According to r2SCAN on HSE06 geometries, a pair made of a carbon vacancy and vanadium replacing silicon in 4H-SiC (4H polytype, charge +2, spin 1/2, on the hexagonal site of C and the quasi-cubic site of Si, about Cs symmetry, nucleus: Si with 4 C at 1.88 to 1.91 Å, 3.31 Å from the atom with the most spin) (remark: the isotropic part lacks core polarization) has an isotropic ²⁹Si hyperfine coupling a of -29.8 MHz and an axial ²⁹Si hyperfine coupling b (A∥ = a + 2b) of -2.02 MHz. According to DD-PBE0 on HSE06 geometries, a hydrogen–sulfur defect pair (H_i–S_Si) in Si (charge 0, spin 1/2, about C3v symmetry, nucleus: Si with 4 Si at 2.36 to 2.37 Å, 5.91 Å from the atom with the most spin, mean of 6 alike) (remark: the cell is far too small for this state; the isotropic part lacks core polarization) has an isotropic ²⁹Si hyperfine coupling a of -15.6 MHz and an axial ²⁹Si hyperfine coupling b (A∥ = a + 2b) of -0.56 MHz. According to HSE, iron replacing hafnium (FeHf) in zircon-type HfSiO4 (charge -1, spin 5/2, about D2d symmetry, nucleus: Si with 4 O at 1.62 to 1.63 Å, 3.56 Å from the atom with the most spin, mean of 4 alike) (remark: the isotropic part lacks core polarization) has an isotropic ²⁹Si hyperfine coupling a of -2.25 MHz and an axial ²⁹Si hyperfine coupling b (A∥ = a + 2b) of -0.55 MHz. According to HSE, a germanium–carbon defect pair (GeSi–CSi) in β-Si3N4 (charge -1, spin 1/2, about C1 symmetry, nucleus: Si with 4 N at 1.73 to 1.75 Å, 2.71 Å from the atom with the most spin) (remark: the isotropic part lacks core polarization) has an isotropic ²⁹Si hyperfine coupling a of -21.6 MHz and an axial ²⁹Si hyperfine coupling b (A∥ = a + 2b) of -2.23 MHz. At the DD-PBE0 on HSE06 geometries level, a silicon–carbon defect pair (SiAl–CN) in aluminum nitride (AlN) (charge +1, spin 1/2, about Cs symmetry, nucleus: Si with 3 N at 1.78 Å and 1 C at 1.82 Å, part of the defect, 1.82 Å from the atom with the most spin) (remark: the isotropic part lacks core polarization) shows an isotropic ²⁹Si hyperfine coupling a of 28.3 MHz and an axial ²⁹Si hyperfine coupling b (A∥ = a + 2b) of -0.31 MHz. According to r2SCAN on HSE06 geometries, iridium replacing silicon (IrSi) in alpha-quartz SiO2 in P3221, trigonal (charge -2, spin 1/2, about C1 symmetry, nucleus: Si with 4 O at 1.58 to 1.64 Å, 3.04 Å from the atom with the most spin) (remark: the isotropic part lacks core polarization) has an isotropic ²⁹Si hyperfine coupling a of 4.83 MHz and an axial ²⁹Si hyperfine coupling b (A∥ = a + 2b) of -0.90 MHz. At the HSE level, cobalt replacing silicon (CoSi) in orthorhombic Si2N2O in Cmc21, orthorhombic (charge -2, spin 3/2, about C1 symmetry, nucleus: Si with 1 O at 1.64 Å and 3 N at 1.64 to 1.74 Å, 2.98 Å from the atom with the most spin) (remark: the isotropic part lacks core polarization) shows an isotropic ²⁹Si hyperfine coupling a of -0.94 MHz and an axial ²⁹Si hyperfine coupling b (A∥ = a + 2b) of -0.51 MHz.